crystal & method & remark & log10 of an upper bound on the high-pressure rate constant in s⁻¹ (200 °C) & log10 of an upper bound on the high-pressure rate constant in s⁻¹ (300 °C) & log10 of an upper bound on the high-pressure rate constant in s⁻¹ (400 °C) \\
\hline
gas-phase reaction HfCl2(OiPr)2 → HfCl2(OiPr) + OiPr & a collision-limit estimate on PBE0-D3(BJ) & not checked against measurements & -34.9 & -25.4 & -18.6 \\